First-principles data

Crystal & Symmetry & Functional & Remark & CsTlF3–CsInF3 mixing energy (Fm-3m endmembers as reference) [meV per atom] \\
\hline
cesium thallium indium fluoride (Cs2TlInF6) & Fm-3m, no. 225 & DFT-LDA & doubtful: the cell and its end members may not have kept one structure & -153.5 \\